compound; case; functional; remark; initial-state O 1s binding-energy shift (relative to its element's mean in the defect-free film) [eV]; initial-state O 1s binding-energy shift (relative to the same atom without the defect) [eV]
amorphous oxide with a metal composition of In:Ga:Zn = 4:1:1; "O atom (bonded to 3 In and 1 Zn; 2.45 Å from the defect) at interstitial H (charge -1; as a hydroxyl; nearest metals Zn at 2.2 Å, In at 2.4 Å, In at 2.6 Å, Ga at 2.7 Å and Zn at 3.2 Å)"; r²SCAN; "not checked against measurements; a learned potential made the glass; the structure isn't a minimum in HSE06; metals trap two of the electrons, and in HSE06 such forms are almost never as stable as charge +1; includes a lasting rearrangement of the glass; without the cell's charged background, about 0.2 eV higher per unit of positive charge; with the core hole its sign may differ"; 0.30; 0.01